Computed values

Compound; Space group; Case; measured; Theory; Remark; Result
V3Rh2Pt; P4/mmm; -; -; DFT-HSE06; without LO-TO splitting; maximum zone-center phonon frequency (no LO-TO splitting) 289 cm^-1
MgMoN2; P63/mmc; +1% uniaxial strain along [0001]; -; DFT-PBEsol; without LO-TO splitting; maximum zone-center phonon frequency (no LO-TO splitting) 773 cm^-1
Rb2Cs2OI2; I4/mmm, No. 139; -; -; DFT-r2SCAN; -; max. Γ phonon freq. (computed cell) 243.1 cm^-1
Ag4Y3LaTe8; P1, No. 1; -; -; optB88-vdW; doubtful: it includes the strain energy of another functional's geometry; E_f -1.0 eV atom⁻¹
Hf3Ti2In; Cmmm; -; -; r²SCAN+D3(BJ); -; volume per atom 20 Å3/atom
Li4CuNCl2; Immm; -; -; DFT-r2SCAN; -; minimum optical phonon frequency ω_min at the Γ point (imaginary modes negative) 103.9 cm^-1
Au3RhMn4; I4/mmm, No. 139; -; -; DFT-PBEsol; not the ground state; "density of states N(E) averaged over approximately EF ± 0.2 eV 0.681 states/eV per atom; spin polarization around the Fermi energy -41.26 %; arithmetic mean of the Voigt and Reuss shear moduli 42.80 GPa; aggregate Young's modulus Y (VRH) 116.5 GPa; single-crystal elastic constant C11 181.6 GPa; single-crystal elastic constant C12 91.05 GPa"
α-Ta2C; P-3m1, No. 164; -; formation enthalpy = -47.2 kcal/mol (298 K); LAK; -; E_f -0.7 eV atom⁻¹
KAlPH; P63mc; -; -; DFT-PBEsol; -; volume per atom 20 Å3/atom
Hf2S; P63/mmc; -0.75% biaxial strain in the (0001) plane; -; MACE-MPA-0 (machine-learned potential); -; volume per atom 19 Å3/atom
Al3BP4; Pmm2, No. 25; -; -; DFT-PBEsol; doubtful; low-frequency dielectric constant 11
HfZrC; P3m1; -; -; PET-OMAD-S (machine-learned potential); -; compression modulus 122 GPa
AlTi; P63/mmc, No. 194; -; -; DFT-r2SCAN; -; θD from the mean sound velocity 486.4 K
Zn3Ba3SbAs2H3; R3, No. 146; -; -; WC; -; effective mass of electrons 0.20 m₀
CaSnO3; R-3; -; -; MACE-MPA-0+D3(BJ) (machine-learned potential); -; E_f -2.5 eV atom⁻¹
Ta3NbHf2C6; P3m1; on the lattice of Ta3NbTi2C6; -; DFT-PBEsol; -; "ρph(300 K) in the ab plane 16.10 uOhm cm; e-ph resistivity at 300 K (I ∥ c) 15.73 uOhm cm; electron-phonon coupling constant λ 0.486; electron mean free path (EMFP) at 300 K 7.332 nm"
MoIrRuNb; Pmmm, No. 47; lattice fixed to that of NbRuIrCo; -; sX-LDA; -; calculated band gap 0.0 eV
Co2CsP2; I4/mmm, No. 139; -; -; RPA@r²SCAN; doubtful: it includes the strain energy of another functional's geometry; E_f -0.5 eV atom⁻¹
K4HClBr2; P2/m, No. 10; +2.25% isotropic strain within the (001) plane; -; DFT-HSE06; -; calculated band gap 4.7 eV
Pd3W; I4/mmm, No. 139; +1% uniaxial strain parallel to [110]; -; DFT-r2SCAN; without LO-TO splitting; maximum zone-center phonon frequency (no LO-TO splitting) 229 cm^-1
TiHf2Se4S2; C2/m, No. 12; -; -; r²SCAN+D3(BJ); -; E_f -1.6 eV atom⁻¹
GaHg2CuS4; I-4, No. 82; -; -; GAM; -; volume per atom 24 Å3/atom
InBi2AsTa4O16; P1; -; -; WC; doubtful: it includes the strain energy of another functional's geometry; E_mix (ref. InBiTa2O8 and BiAsTa2O8, both P-1) 2.121 meV per atom
Ag3ScY2; P4/mmm, No. 123; -; -; DFT-PBEsol; -; volume per atom 22 Å3/atom
Zn2Hg2CdTe5; R3m, No. 160; -; -; DFT-HSE06; -; calculated min. direct gap 0.745 eV
Ge2Si; Imm2, No. 44; -; -; DFT-r2SCAN; -; "lattice parameter a 3.951 Å; b 11.85 Å; length of lattice vector c 5.587 Å; crystallographic density Dx 4.402 g/cm³; average nearest-neighbor distance 2.408 Å"
ZnRh2Ti; Fm-3m, No. 225; -; -; DFT-PBEsol; -; "electron-phonon coupling constant λ 0.071; electron mean free path (EMFP) at 300 K 33.86 nm"
In5Mg3Au4; P-43m, No. 215; -; -; DFT-PBEsol; -; minimum optical phonon frequency ω_min at the Γ point (imaginary modes negative) 62.77 cm^-1
ZnScCd2; F-43m, No. 216; -; -; DFT-r2SCAN; -; "crystallographic density Dx 7.264 g/cm³; average nearest-neighbor distance 2.919 Å; lattice parameter a 6.742 Å; mean bond length between the Cd site and its 8 nearest neighbours 2.919 Å"
Al2BaSiSe6; P1, No. 1; +1.2% isotropic strain within the (010) plane; -; mTASK; -; calculated min. direct gap 4.354 eV
CdCu3O4; R3m; -; -; TPSS; doubtful: it includes the strain energy of another functional's geometry; E_f -0.5 eV atom⁻¹
SnGeSi4; I-4m2, No. 119; -; -; PET-OMAD-S (machine-learned potential); -; "minimum optical phonon frequency ω_min at the Γ point (imaginary modes negative) 70.61 cm^-1; average κL at 300 K 27.80 W/m·K; in-plane (⊥ c) lattice thermal conductivity at 300 K 32.05 W/m·K; κL along the c axis at 300 K 19.29 W/m·K; κl,avg (300 K, no isotope scattering) 30.51 W/m·K"